{"compound": "tetragonal LaOF(001) deposited on fcc Rh(100)", "method": "r²SCAN+rVV10", "remark": "this method missed its lab check", "electronic permittivity of the film along the normal": 3.15}
{"compound": "a-Al2O3 covered by crystalline Ti3NbN4, interfacial oxygen 4.5 nm⁻²", "method": "DFT-r2SCAN", "remark": "a learned potential made the glass", "work function of the parted electrode [eV]": 6.010}
{"compound": "trigonal Ti2O(01-11) deposited on fcc Al(100)", "method": "r²SCAN+rVV10", "work of separation [J/m²]": 2.65, "shortest distance across [Å]": 2.52, "contact potential [eV]": -0.70}
{"compound": "cubic YH2(111) deposited on hexagonal La(0001)", "method": "r²SCAN+rVV10", "shortest distance across [Å]": 2.45, "contact potential [eV]": -0.55}
{"compound": "hexagonal WN(0001) deposited on HfO2(011) [Pbca]", "method": "r²SCAN+rVV10", "shortest distance across [Å]": 2.05, "interface dipole [eV]": 2.31}
{"compound": "pyrochlore Bi2Ir2O7(100) deposited on HfO2(010) [Pbca]", "method": "r²SCAN+rVV10", "remark": "this method failed a lab check: work of separation", "work of separation [J/m²]": 1.46}
{"compound": "AlAs0.1875P0.8125/Al0.1875Ga0.8125P on GaP(001)", "method": "HSE06 + spin-orbit coupling", "electron barrier from the first layer into the second [eV]": 0.516, "hole barrier from the first layer into the second [eV]": -0.313, "theoretical first layer's gap [eV]": 2.029, "theoretical second layer's gap [eV]": 2.233}
{"compound": "interface of InP with InAlAs (In content 56.25%), (001) orientation, at the in-plane lattice constant of InP", "method": "HSE06 + spin-orbit coupling", "electron barrier from the first layer into the second [eV]": 0.140, "hole barrier from the first layer into the second [eV]": -0.231, "theoretical first layer's gap [eV]": 1.384, "theoretical second layer's gap [eV]": 1.293}